Task: estimate the r2SCAN result for an isolated sheet of Sn3HfTe6S2.
Answer: D(E) averaged from about 0.4 eV below to about 0.4 eV above EF 0.267 states/eV per atom

Task: estimate the LDA result for Sb substituting for Se (site 2 of 3) in SnPt2Se6 in P-3m1 (16.7% Sb) (remark: doubtful: it relaxed to a cell whose proportions differ from the given one's by over 8%).
Answer: D(E) averaged from about 0.4 eV below to about 0.4 eV above EF 0.389 states/eV per atom

Q: What does r2SCAN+rVV10 give for an In atom occupying a Li lattice site (In_Li) in GaMg2Li in Fm-3m (1 in every 8 substituted) (remark: doubtful: the k-mesh, or the interpolation on it, may be too coarse)?
A: The D(E) averaged from about 0.4 eV below to about 0.4 eV above EF is 0.213 states/eV per atom.

Q: What does LDA give for Cu5Ca in P6/mmm?
A: The D(E) averaged from about 0.4 eV below to about 0.4 eV above EF is 0.395 states/eV per atom.

Q: What does PBEsol give for a Ga atom occupying a Sn lattice site (Ga_Sn) in SnMn3 in P63/mmc (1 in every 6 substituted) (remark: doubtful)?
A: The D(E) averaged from about 0.4 eV below to about 0.4 eV above EF is 1.146 states/eV per atom and the DOS spin polarization near EF is 30.94 %.

Task: estimate the LAK result for Ni3W2Si in P63/mmc.
Answer: D(E) averaged from about 0.4 eV below to about 0.4 eV above EF 0.845 states/eV per atom

Q: What does rev-vdW-DF2 give for a Cl atom occupying a Se lattice site (Cl_Se) (next to 3 Hf) in TiHfSe4 in P-3m1 (Cl doping level: 25%)?
A: The D(E) averaged from about 0.4 eV below to about 0.4 eV above EF is 0.453 states/eV per atom.

Q: What does PBE+D3(BJ) give for Cd substituting for Ag (site 1 of 3) in Ag3Cu3Sn2 in Pm (8.33% Cd)?
A: The D(E) averaged from about 0.4 eV below to about 0.4 eV above EF is 0.252 states/eV per atom.